DFT results

compound  space group  functional  result
tetragonal Pd5Au4Zn  P4/mmm, no. 123  DFT (r2SCAN)  σ_abs/V for a small spherical nanoparticle in water at λ = 400–700 nm 20 μm²/μm³; σ_abs/V for a small spherical nanoparticle in water at λ = 700–1350 nm 5.4 μm²/μm³
Hf3RhN  Cmcm  DFT (r2SCAN)  mean Hf Bader volume 14.6 Å³; mean Rh Bader volume 25.3 Å³; mean N Bader volume 12.1 Å³
B2 NiGa  Pm-3m, no. 221  DFT (r2SCAN)  calculated VBM–CBM gap 0.00 eV
calciborite (CaB2O4)  Pccn, no. 56  DFT (r2SCAN)  mean Ca Bader volume 11.3 Å³; mean B Bader volume 1.4 Å³; mean O Bader volume 14.3 Å³
monoclinic C2H5Cu2N5O5S  P21/c, no. 14  r²SCAN+rVV10  NN O–H separation 0.99 Å; NN N–H separation 1.01 Å; NN C–N separation 1.31 Å; NN O–S separation 1.47 Å; NN Cu–N separation 1.93 Å; NN Cu–O separation 1.94 Å
triclinic N2S4O2  P-1, no. 2  r²SCAN+rVV10  energy above hull (E_hull) 298 meV atom⁻¹; crystal binding energy relative to isolated atoms 3.56 eV/atom; density 2.16 g/cc
orthorhombic ScIrSi2  Pnma, no. 62  DFT (r2SCAN)  mean Sc Bader volume 10.2 Å³; mean Ir Bader volume 22.1 Å³; mean Si Bader volume 14.3 Å³
monoclinic InCr3S5  C2/m, no. 12  r²SCAN shifted to the HSE06 gap  refractive index at 589 nm at 10° to the c axis 3.60; real part of the refractive index at 589 nm with the electric field 42° off the a axis 3.76; refractive index at 589 nm for light polarized along b 3.96
K3Ba2UO6  C2/m  r²SCAN+U  NN U–O separation 2.18 Å; NN Ba–O separation 2.68 Å; NN K–O separation 2.72 Å
orthorhombic NiRhGe  Pnma, no. 62  DFT (r2SCAN)  mean atomic volume 12.8 A^3/atom
monoclinic Tl2ZrW3O12  C2, no. 5  DFT (r2SCAN)  effective mass of electrons 2.80 m_0
monoclinic SrMnZrN3  P21/m, no. 11  DFT (r2SCAN)  3d orbital population per Mn atom (occupied states) 5.3; DOS-weighted average of E − E_VBM over occupied Mn 3d states -3.41 eV; 4d orbital population per Zr atom (occupied states) 2.1; DOS-weighted average of E − E_VBM over occupied Zr 4d states -3.70 eV; 2p orbital population per N atom (occupied states) 4.3; DOS-weighted average of E − E_VBM over occupied N 2p states -3.65 eV